Simulation summary

| Compound | Symmetry | System | Theory | Result |
|---|---|---|---|---|
| SrCaTi₂O₆ | Cmcm, orthorhombic | (001) biaxial strain, ε = +2% | DFT (PBE) | atomic volume 12 A^3/atom |
| InS | - | 2D form | HSE06@PBE | ionization energy 6.9 eV |